First-principles data

Calculations on a surface N atom (bonded to 5 Ti, and to Hf of the adsorbate; level with the adsorbate-free surface's top heavy atom) beside intact adsorbed Hf(OMe)4 on bare TiN(100) (coverage 0.86 per nm²) with PBEsol ΔSCF on r2SCAN+rVV10 geometries (remark: its lab check passed, but had no case like this) yield a core-level N 1s binding energy (from the Fermi level, calibrated to one measured line) of 397.81 eV and a core-level N 1s binding-energy shift (relative to the substrate's own line) of 0.38 eV.

With r2SCAN+rVV10, we obtain for a β-Ga2O3 film (C2/m phase, (100) orientation, free-standing, 6 cation layers) (indexing cell 12.2 × 3.0 × 5.8 Å, biaxial strain: -2%, adsorbates: none) (remark: not checked against measurements; the k-mesh can miss a band edge) an ionisation energy (mean of both faces) of 7.38 eV, an electron affinity (mean of both faces) of 4.36 eV and a calculated band gap (counting any surface states) of 3.0 eV.

With r2SCAN+rVV10, we obtain for Hf-for-Al substitution at the (10-10) 180° domain wall of wurtzite-structure AlN (IDB*-type zigzag wall, -2% biaxial c-plane strain, defect charge +1, wall area per defect 92 Å²) (remark: not checked against measurements; uncorrected for its images' field, which can attract the wall) a binding energy to the wall (positive if they attract) of 0.013 eV and a size of its energy difference between the two domains of 0.000 eV.

Calculations on the gas-phase ligand exchange SiCl(CH3)3 + SiH3N(CH3)2 → Si(CH3)3(N(CH3)2) + SiH3Cl with transition-state theory with Eckart tunneling on ωB97M-V//ωB97X-D3(BJ) (remark: not checked against measurements) yield a log10 of the rate constant in cm³ molecule⁻¹ s⁻¹ (100 °C, high-pressure limit) of -32.6, a log10 of the rate constant in cm³ molecule⁻¹ s⁻¹ (200 °C, high-pressure limit) of -29.2, a log10 of the rate constant in cm³ molecule⁻¹ s⁻¹ (300 °C, high-pressure limit) of -27.0 and a log10 of the rate constant in cm³ molecule⁻¹ s⁻¹ (400 °C, high-pressure limit) of -25.4.

With rev-vdW-DF2, we obtain for the reaction Al(Me-amd)(CH3)2* → Al(Me-amd)(CH3)* + CH3* on Cu(111) (Me-amd: N,N'-dimethylacetamidinate) (remark: this method missed its lab check) an activation barrier from the adsorbed reactant of 0.38 eV and an energy of the transition state relative to the gas-phase reactant of -0.57 eV.

With PBE0-D3(BJ), we obtain for the gas-phase reaction SbH2(NEtMe) → SbH3 + MeN=CHMe (remark: not checked against measurements) a reaction enthalpy at 298 K of 57.6 kJ/mol and a reaction entropy at 298 K and 1 bar of 154 J/(mol K).

Calculations on the breaking of the Si–N bond by aqueous HF in a Si(OSiH3)(NH2)2-NHSiH3 cluster representing silicon oxynitride (explicit solvation by 3 further H2O, 1 mol dm⁻³ etchant, by an associative mechanism) with LC-ωPBE-D3(BJ)/SMD//B3LYP-D4 (remark: this method missed its lab check; probably overstates the barrier, as another protonated group would leave first; ωB97M-V's Si-N barriers are far below those from measured etch rates) yield a Gibbs energy barrier at 25 °C (largest rise from the reactants or any minimum reached first) of 61.8 kJ/mol and a log10 of the Eyring rate per bond in s⁻¹ (25 °C, 1 mol/L of etchant) of 2.0.

Calculations on H2O adsorbed on a full inhibitor layer of pyrrole (bound by pyrrole + OH* → C4H4N* + H2O; 3.3 per nm²) on non-crystalline HfO2 with 6.7 surface OH groups per square nanometer (supercell area of 1.19 nm²) with transition-state theory on optB88-vdW//r2SCAN+rVV10 (remark: r2SCAN+rVV10 missed its lab check on layers' densities and losses; one patch of a glass that a learned potential made) yield a Arrhenius activation energy of molecular desorption (250 °C) of 0.90 eV, a log10 of the rate constant of molecular desorption in s⁻¹ (150 °C) of 5.7, a log10 of the rate constant of molecular desorption in s⁻¹ (250 °C) of 7.8, a log10 of the rate constant of molecular desorption in s⁻¹ (350 °C) of 9.1 and a log10 of the rate constant of molecular desorption in s⁻¹ (450 °C) of 10.1.

Calculations on HO2⁻-mediated Si–H bond oxidation of the Si model cluster Si(SiH3)F2–H in water (3 additional explicit water molecules, 1 M etchant, stepwise oxidation) with PBE0-D3(BJ)/SMD//B3LYP-D4 (remark: this method missed its lab check; the change with temperature is unreliable) yield a log10 of the Eyring rate per bond in s⁻¹ (80 °C, 1 mol/L of etchant) of 5.3.

Calculations on a neutral S atom on C's site in H-covered 4H-SiC(000-1) (0.98 nm² cell) with rev-vdW-DF2//r2SCAN+rVV10 (remark: r2SCAN+rVV10 missed its lab check; a state is metallic, and so sensitive to the k-mesh) yield a segregation energy from the fifth atomic layer to the top atomic layer, with that site's H gone to the gas as ½ H2 (negative if favourable) of -2.36 eV.

Calculations on an O atom (bonded to Al and 2 Ru of the surface) of reacted N2O (split into N2 (on Ru) and O (on Al and Ru)) on bare RuAl(110) (coverage 1.00 per nm²) with PBEsol ΔSCF on r2SCAN+rVV10 geometries (remark: not checked against measurements; other products may be lower) yield a core-level O 1s binding-energy shift (relative to O bonded to N in gaseous N2O, after adding the adsorbate-free surface's work function) of -6.89 eV.

Calculations on wurtzite Al0.83Sc0.17N with Gd on 4.17% of the cation sites (stress-free, one quasi-random Al38Sc8Gd2N48 cell) with hybrid DFT (HSE06) (remark: the same calculation in r2SCAN+rVV10 missed its lab check) yield an optical permittivity perpendicular to c of 4.59 and an optical permittivity along c of 4.74.